Zn2AgCo (space group P4/mmm, No. 123), (001)-plane biaxial strain: +1%, cell clamped out of plane by PW91 → mean Fermi velocity 4.751 10⁵ m/s
Cd4SSe2Te (space group Pm, No. 6) by PET-MAD-S 1.6 (machine-learned potential) → lowest optical phonon at the zone centre (negative if imaginary) 26.19 cm⁻¹
Pb2W (space group P6_222, No. 180), ε_biax = +1% in the (0001) plane by GGA-PBEsol → calculated band gap 0.00 eV
Cu2SSe (space group P3m1), -3% biaxial strain in the (100) plane by GGA-PBEsol → volume 17.2 Å³ per atom
PbZrO3 (lead zirconate) (space group Amm2, No. 38), ε_biax = -2% in the (001) plane by GGA-PBE → calculated band gap 2.71 eV
As2Sb2SeTe5, 2D slab by GGA-PBEsol → mean distance to the nearest neighbour 2.816 Å, height between the outermost atoms 7.203 Å, lattice constant a 4.064 Å, lattice constant b 7.063 Å, mean distance from the As site to its 6 nearest neighbours 2.863 Å
ordered W0.75Mo0.25O3 (space group Amm2, No. 38), ε_[100] = -1%, uniaxial by GGA-PBEsol (remark: doubtful) → hole mass (harmonic mean over directions) 1.626 m_e
Al6CoRhRu4 (space group P4mm, No. 99), ε_biax = +2.25% in the (001) plane by GGA-PBE (remark: doubtful) → density of states within about 0.4 eV of the Fermi level 0.568 states/eV per atom